Au1 Cu1 Fe2 O4 in P-6m2, (0001) biaxial strain, ε = -1.2% by r2SCAN → volume 11.6 Å^3/atom
NbMn2Te6 in C2/m, +1.6% biaxial strain in the (010) plane by vdW-DF-cx → density of states N(E) averaged over approximately E$_{F}$ ± 0.2 eV 0.555 states/eV per atom, spin polarisation near the Fermi level -26.44 %, largest atomic spin magnetic moment 2.744 μ_B
ordered Hg$_{0.75}$Zn$_{0.25}$Se$_{0.5}$Te$_{0.5}$ in Pmm2 by PET-OMAD-S (machine-learned potential) → ΔH$_{f}$ -0.24 eV per atom
TaCuGa2 in P4/mmm by PBEsol → ΔH$_{f}$ -0.21 eV per atom
B1 Ga1 N2 in Aem2 by rev-vdW-DF2 → volume 10.9 Å^3/atom
La4 Ni3 O10 Zn1 in P-1 by HSE06 → largest atomic spin magnetic moment 1.716 μ_B
Ba2 Mn1 O6 V1 in Fm-3m, at a pressure of 10 GPa by PBEsol+DMFT → largest screened d-shell local moment in the paramagnetic phase 2.866 μ_B, largest instantaneous d-electron local moment 3.070 μ_B
Ba1 Pd1 Zn3 in Pm-3m by LAK → density of states N(E) averaged over approximately E$_{F}$ ± 0.2 eV 0.423 states/eV per atom